Computed values

F adsorbed on clean W(110), coverage 1.2 nm⁻², surface unit cell of 0.85 nm² by r²SCAN+rVV10 (remark: from a provisional projection) -> mean F-W ICOHP (added F bonded to 2 W) -2.87 eV, mean F-W bond order ICOBI (added F bonded to 2 W) 0.30